r2SCAN ΔSCF on r2SCAN+rVV10 geometries run on bare (110)-oriented tungsten surface, surface W atom (bonded to 10 W, and to Cl of the adsorbate; level with the adsorbate-free surface's top heavy atom; one of 2 alike) beside intact adsorbed ZrCl4, surface concentration Γ = 0.88 nm⁻² (remark: its lab check passed, but had no case like this; partly dissociated, with a bond stretched by over 18%) finished: W 4f7/2 core-level binding energy relative to EF (calibrated against one experimental peak) = 31.20 eV, ΔBE(W 4f7/2) vs. the substrate peak = -0.19 eV, W 4f7/2 XPS shift due to initial-state effects, measured from the substrate's own peak = -0.04 eV, relaxation contribution to the W 4f7/2 chemical shift with respect to the substrate peak = -0.15 eV